Computed values

The recoil ejection of Nb from the surface of clean Nb(100) (primary knock-on atom: outermost Nb with 9 Nb–Nb bonds to the surface, 7.7 eV along the outward normal, 0.87 nm² simulation cell, 0 K, one trajectory) was studied in r2SCAN molecular dynamics, where its normal kinetic energy of the Nb atom at 14.4 fs equals 6.94 eV, its normal kinetic energy of the Nb atom at 26.64 fs equals 5.84 eV, its normal kinetic energy of the Nb atom at 43.04 fs equals 4.42 eV, its normal kinetic energy of the Nb atom at 62.16 fs equals 3.13 eV, its normal kinetic energy of the Nb atom at 80.99 fs equals 2.25 eV and its normal kinetic energy of the Nb atom at 108.39 fs equals 1.45 eV.